First-principles data

| compound | symmetry | theory | computed smallest direct gap [eV] |
|---|---|---|---|
| RbO3Cl | R3m | revPBE+D3(BJ) | 4.764 |